Computed values

Formula, Symmetry, Theory, Remark, Result
(10-14)-oriented calcite-type indium(III) borate surface, -, r2SCAN+rVV10, -, E_vac − E_VBM 7.1 eV
Zr2Au3, P4/nmm, r²SCAN, the magnetic order is undecided, total magnetic moment per atom 0.1 μB per atom